Simulation summary

r2SCAN run on alpha-lithium aluminium hydride (P21/c, monoclinic) finished: electron effective mass along b = 0.42 m_e, electron effective mass me* at 26° to [101] = 0.63 m_e, electron effective mass me* at 3° to [10−1] = 1.3 m_e
r2SCAN run on monoclinic CsLi2(SH)3 (P21/m, monoclinic) finished: conduction-band effective mass normal to the (001) plane = 0.71 m_e, electron m* (∥ a) = 0.78 m_e, electron effective mass along b = 0.97 m_e
r2SCAN+rVV10 run on Fr2Pd3S4 (Fmmm) finished: electron m* (∥ a) = 0.72 m_e, electron effective mass along b = 1.2 m_e, electron effective mass me* along the c direction = 2.3 m_e
r2SCAN run on monoclinic FrNH2 (P21/m, monoclinic) finished: electron effective mass me* at 15° to [10−1] = 0.29 m_e, effective electron mass m*e (∥ [101]) = 0.35 m_e, electron effective mass along b = 0.38 m_e
r2SCAN+rVV10 run on triclinic C26H20Mn2N4O12P2 (P-1, triclinic) finished: electron effective mass me* at 12° to [110] = 1.6 m_e, electron effective mass at 19° from the a axis = 2.7 m_e
r2SCAN+rVV10 run on monoclinic C8H10FN3O5 (P21, monoclinic) finished: electron m* (∥ a) = 2.6 m_e, conduction-band effective mass normal to the (001) plane = 49 m_e
r2SCAN run on hexagonal lithium zinc antimonide finished: conduction-band effective mass parallel to the ab plane = 0.22 m_e, electron effective mass me* along the c direction = 0.74 m_e
r2SCAN+rVV10 run on rhombohedral ordered Mg0.5Zn0.5Se (R3m, rhombohedral) finished: conduction-band effective mass parallel to the ab plane = 0.15 m_e, electron effective mass me* along the c direction = 0.21 m_e
r2SCAN run on MgRhF5 (C2/c) finished: electron effective mass me* along the c direction = 1.0 m_e, electron effective mass along b = 12 m_e, electron effective mass perpendicular to the bc plane = 35 m_e
r2SCAN+rVV10 run on trigonal PtP2O6F2 (P-3, trigonal) finished: conduction-band effective mass parallel to the ab plane = 9.9 m_e, electron effective mass me* along the c direction = 15 m_e
r2SCAN run on orthorhombic Cs2Li3GaS4 (Ibam, orthorhombic) finished: electron effective mass me* along the c direction = 0.48 m_e, electron effective mass along b = 0.49 m_e, electron m* (∥ a) = 0.50 m_e
r2SCAN run on ZnInF5 (C2/c) finished: electron effective mass along a direction 3° from [001] = 0.45 m_e, conduction-band effective mass normal to that direction = 0.47 m_e
r2SCAN run on monoclinic CdSiAsP (Cc, monoclinic) finished: electron effective mass at 2° from the a axis = 0.30 m_e, electron effective mass along b = 0.31 m_e, conduction-band effective mass at 2° from the normal to the (001) plane = 0.67 m_e
r2SCAN+rVV10 run on monoclinic Cs3TlCl6 (P21/c, monoclinic) finished: conduction-band effective mass normal to the (001) plane = 1.5 m_e, electron effective mass along b = 1.7 m_e, electron m* (∥ a) = 2.4 m_e
r2SCAN run on orthorhombic PmScS3 (Pnma, orthorhombic) finished: electron m* (∥ a) = 1.8 m_e, electron effective mass me* along the c direction = 2.0 m_e, electron effective mass along b = 2.3 m_e
r2SCAN run on Ga4CO4 (Cmc21) finished: electron effective mass me* along the c direction = 0.29 m_e, electron m* (∥ a) = 0.29 m_e, electron effective mass along b = 0.30 m_e
r2SCAN+rVV10 run on monoclinic vanadium(V) oxyfluoride (VOF3) (Pm, monoclinic) finished: effective electron mass m*e (∥ [101]) = 3.6 m_e
r2SCAN run on tetragonal RbK2PtO4 (I-4m2, tetragonal) finished: conduction-band effective mass parallel to the ab plane = 6.3 m_e, electron effective mass me* along the c direction = 13 m_e
r2SCAN+rVV10 run on Rb2ZrBr4F2 (C2/m) finished: conduction-band effective mass at 4° from the normal to the (001) plane = 1.5 m_e, electron effective mass along b = 1.5 m_e
r2SCAN run on triclinic K2C5O9N8 (P-1, triclinic) finished: electron effective mass at 7° from the b axis = 30 m_e
r2SCAN+rVV10 run on rhombohedral HSQ (H2Si2O3) (R-3, rhombohedral) finished: conduction-band effective mass parallel to the ab plane = 1.8 m_e, electron effective mass me* along the c direction = 0.94 m_e
r2SCAN+rVV10 run on triclinic C21H14N2OS (P-1, triclinic) finished: electron effective mass at 3° from the a axis = 4.5 m_e, conduction-band effective mass at 9° from the normal to the (001) plane = 8.4 m_e
r2SCAN+rVV10 run on InPSe2S2 (C2) finished: electron effective mass along b = 0.70 m_e, electron effective mass at 22° from the a axis = 0.97 m_e, conduction-band effective mass at 22° from the normal to the (001) plane = 1.1 m_e
r2SCAN+U run on Cr2PaMoO8 (C2) finished: electron effective mass along b = 1.2 m_e, electron effective mass at 19° from the a axis = 1.4 m_e, conduction-band effective mass at 19° from the normal to the (001) plane = 4.3 m_e
r2SCAN run on Sr2ZrTiO6 (P4mm) finished: conduction-band effective mass parallel to the ab plane = 0.52 m_e
r2SCAN+rVV10 run on rhombohedral Tl4La3PuS8 (R-3m, rhombohedral) finished: conduction-band effective mass parallel to the ab plane = 8.9 m_e
r2SCAN run on monoclinic MgTa2Rh3Sb3 (Cc, monoclinic) finished: electron effective mass me* at 5° to [10−1] = 1.0 m_e, conduction-band effective mass normal to that direction = 0.73 m_e
r2SCAN+rVV10 run on orthorhombic Ba5GeBi2 (Pnma, orthorhombic) finished: electron effective mass along b = 0.36 m_e, electron effective mass me* along the c direction = 0.79 m_e, electron m* (∥ a) = 1.2 m_e
r2SCAN run on tetragonal Cs2RbHgH5 (I4/mcm, tetragonal) finished: conduction-band effective mass parallel to the ab plane = 0.55 m_e, electron effective mass me* along the c direction = 0.46 m_e
r2SCAN run on monoclinic Li2CuPtO4 (P2/m, monoclinic) finished: electron effective mass along b = 4.9 m_e, electron effective mass along a direction 9° from [001] = 7.2 m_e, electron effective mass m* along a direction tilted 9° from the reciprocal axis a* = 25 m_e
r2SCAN+rVV10 run on rhombohedral PrH2I (R-3m, rhombohedral) finished: conduction-band effective mass parallel to the ab plane = 0.80 m_e, electron effective mass me* along the c direction = 1.3 m_e
r2SCAN run on Ge2ON2 (Cc) finished: electron effective mass along a direction 10° from [001] = 0.28 m_e, electron effective mass along b = 0.34 m_e, electron effective mass m* along a direction tilted 10° from the reciprocal axis a* = 0.39 m_e